DFT results

Q: What does MACE-MPA-0 (machine-learned potential) give for cubic PbHfO3 (Pm-3m)?
A: The modulus of rigidity (Hill average) is 86.55 GPa, the E_Hill is 222.4 GPa, the C11 is 318.5 GPa, the C12 is 99.31 GPa, the C44 is 73.88 GPa and the Poisson's ratio νH in the Hill approximation is 0.285.